DFT results

At the HISS level, O vacancy near the amorphous HfO2/amorphous InGaZn4O7 interface (a-HfO2 side, 1.0 Å from interface 1, local coordination 2 Hf + 1 Zn) (remark: one site in one model; shallow levels aren't counted; the defect moves or rebonds away from this site; a lower structure may be missing) shows a stable charge state across the a-InGaZn4O7 band gap of 2 e.
At the DFT-r2SCAN level, Ti_Zn defect near the interface between amorphous Al2O3 and the amorphous InGaZn4O7 beneath it (distance from interface 1 into the amorphous InGaZn4O7: 2.3 Å) (remark: one site in one model; shallow levels aren't counted) shows a stable charge state across the a-InGaZn4O7 band gap of 2 e.